DFT results

Q: What does r²SCAN+rVV10 give for a neutral Te atom on Sb's site in clean (110) face of InSb (1.80 nm² cell)?
A: The mean Te–host bond length with Te in the top atomic layer is 2.89 Å, the mean distance from Te in the second atomic layer to its bonded host neighbours is 2.93 Å, the avg. Te-host bond length (Te in atomic layer 3) is 2.96 Å, the d̄_Te-host, fourth atomic layer is 2.93 Å and the average bond length between a Te atom in the sixth atomic layer and its host neighbors is 2.93 Å.